Simulation summary

## surface reaction SiH2Cl2* → SiHCl2* + H* over NiSi(111) (Ni/Si termination) at an iPr-amd coverage of 1.3 per nm², 1.54 nm² cell, iPr-amd: N,N'-diisopropylacetamidinate
optB88-vdW//rev-vdW-DF2 results
remark: not checked against measurements
ΔE_r (each adsorbed species calculated separately): -1.02 eV

## amorphous Ta50N32O18 with one Ta atom replaced by Pd, mean over sites
r²SCAN results
remark: a learned potential made the glass
Bader charge of Pd: -0.43 e
Bader volume of Pd: 16.7 Å^3
atomic magnetic moment of Pd: 0 μ_B
distance between Pd and the closest atom: 2.19 Å

## α-BeO, lithium-vacancy pair (Li_{Be}–V_{O}), charge -1
r²SCAN results
remark: such values missed their lab check
initial-state O 1s core-level binding energy shift relative to the pristine crystal for an atom 2.2 Å from the defect center: -1.51 eV
initial-state O 1s BE shift vs. the perfect crystal (avg. of 2 atoms, 2.3 Å from defect center): -1.58 eV
initial-state O 1s core-level binding energy shift relative to the pristine crystal for an atom 2.5 Å from the defect center: -0.56 eV
initial-state O 1s BE shift vs. the perfect crystal (avg. of 4 atoms, 2.8 Å from defect center): -0.56 eV
initial-state O 1s core-level binding energy shift relative to the pristine crystal for an atom 3.2 Å from the defect center: -0.49 eV

## amorphous SiO2 slab bearing 4.1 OH per square nanometer of surface, band of the twist of CH2 bonded to C and N (mixed with the bend of OH bonded to Si; the higher in wavenumber of 2 such; one mode per cell) at the reacting site after the step O-H* + SiMe3(NC4H8) → O-SiMe2(NC4H8)* + CH4, 1.5 nm² cell
r²SCAN+rVV10 results
remark: such values missed their lab check in r2SCAN+rVV10; one small patch, and a learned potential made the glass; the product may have lower forms
harmonic vibrational frequency: 1264 cm⁻¹

## Cu atom replacing W at the coincident-lattice interface between tetragonal WSi2(110) and the Si-terminated (111) face of 3C-SiC, one solute atom per 0.71 nm², matched at 4:9 surface cells, rotated by 0.2°, SiC strained by -1.7% and -2.5%
r²SCAN results
remark: not checked against measurements; an idealized interface, with no sites tried inside the SiC
minimum segregation energy over all sites, relative to a substitutional site in bulk WSi2 (negative if bound): -1.99 eV

## monoclinic HfO2, calcium-nitrogen pair (Ca_{Hf}–N_{O}), in its lowest form at each charge
r²SCAN results
remark: the supercell may bias an open shell's anisotropy; not checked against measurements
lowest principal value of the defect elastic dipole, q = +2, Fermi energy at the valence-band maximum (expansion positive): 7.9 eV
intermediate principal value of the elastic dipole tensor (positive = expansive) for charge state +2, Fermi level at the VBM: 17.6 eV
P_1 in the +2 charge state for E_F = E_v (elastic dipole principal values ordered P_1 ≥ P_2 ≥ P_3, positive for dilatation of the crystal): 18.1 eV

## Al2O3/As-terminated In0.5Ga0.5As(001), Al atom (bonded to 5 O at 1.84 to 2.21 Å and 1 As at 2.59 Å; bonded to the added O; 1.3 Å into the amorphous Al2O3 from the interface) at an As dangling bond (backed by one Al, one Ga and one In) with added OH (charge -2; 0.1 Å into the In0.5Ga0.5As from the interface) in a stack
HSE06 results
remark: one small model of the interface; the alloy is an ordered stand-in; the passivant doesn't stay bonded at the defect; the defect has rebonded away from its first site
q_Al (IAO, ground state): 1.09 e

## rutile TiO2 in P42/mnm, Co on Ti's site, charge +2, spin 3/2, about Cs symmetry
DD-PBE0 on HSE06 geometries results
remark: a lower, rearranged state exists
integrated spin density summed over all Co sites: 0.62 electrons
integrated spin density summed over all O sites: 2.49 electrons
integrated spin density summed over all Ti sites: -0.11 electrons